Relaxed structures from a DFT study of an ordered monolayer of the sulfonic acid C8H18O3S (R-SO3H → RSO3* + H*, R = octyl, H* on a surface anion) on bare rutile SnO2(110)

They can include metastable forms, forms that only their symmetry keeps from distorting, and reference structures, such as a clean host or a free molecule. Many lattices were held, and may come from another functional. Learned potentials proposed many of the starting structures, and made any amorphous part.

A slab (8 C, 18 H, 35 O, 1 S and 16 Sn atoms), relaxed in rev-vdW-DF2 with the first 24 atoms held:
78
Lattice="5.2423 3.6658 0 -3.8451 5.4987 0 0 0 48" pbc="T T F"
O 0.697 4.582 1
O 3.318 6.415 1
Sn -0.614 3.666 2.164
Sn 2.007 5.498 2.164
O 0.594 1.937 2.285
O 3.216 3.77 2.285
O -1.823 5.394 2.286
O 0.799 7.226 2.286
Sn 2.619 1.833 2.57
Sn 5.24 3.666 2.57
O 0.697 4.582 3.616
O 3.318 6.415 3.616
O 2.619 1.833 4.556
O 5.24 3.666 4.556
Sn 0.696 4.582 5.634
Sn 3.317 6.415 5.634
O 0.139 2.589 5.745
O 2.76 4.421 5.745
O -1.367 4.743 5.744
O 1.254 6.576 5.744
Sn 1.308 0.917 5.898
Sn 3.93 2.749 5.898
O 2.619 1.833 7.166
O 5.24 3.666 7.166
O 0.713 4.576 7.771
O 3.315 6.399 7.765
Sn -0.613 3.662 9.067
Sn 2.011 5.495 9.108
O 0.556 1.976 9.191
O 3.195 3.817 9.22
O -1.791 5.342 9.15
O 0.837 7.18 9.191
Sn -1.227 7.326 9.238
Sn -3.836 5.492 9.28
O -1.918 2.781 10.431
O 0.67 4.575 10.443
O -1.235 7.281 11.265
O -3.781 5.469 11.375
O 2.778 4.425 12.405
Sn 0.716 4.56 12.514
Sn 3.312 6.406 12.491
O 1.267 6.553 12.526
Sn 0.051 8.213 12.621
O 0.114 2.588 12.658
O -1.343 4.692 12.734
Sn -2.481 6.43 12.719
O -1.185 7.344 13.947
O 1.379 9.139 14.037
O 1.107 4.576 14.627
H 4.799 4.193 14.731
O 3.075 6.146 14.657
S 2.087 5.343 15.483
H 0.691 7.194 15.54
H -0.641 5.179 16.326
C 1.053 6.517 16.329
O 2.792 4.488 16.407
H 2.442 2.03 16.641
C -0.127 5.847 17.038
H 1.714 7.071 17.015
H -2.838 5.627 17.534
C -1.103 6.924 17.514
H 0.173 2.463 17.572
H 0.231 5.228 17.878
C -2.354 6.372 18.197
H -0.588 7.617 18.206
C 0.488 1.982 18.519
H -2.003 3.1 18.556
H 3.992 4.377 18.7
H 0.999 2.77 19.105
H -2.079 5.831 19.122
C -0.75 1.509 19.278
C -1.749 2.638 19.528
H 1.725 5.041 19.658
H -1.262 3.436 20.12
H -0.447 1.062 20.244
C 2.217 5.844 20.231
H 1.495 6.668 20.351
H 2.439 5.444 21.234
